r2SCANh run on cubic KBaCeTaO6 (F-43m, cubic) finished: magnetic moment = 0.00 μB/atom
r2SCAN+rVV10 run on tetragonal Zn4Sb2Te3 (I41/amd, tetragonal) finished: magnetic moment = 0.00 μB/atom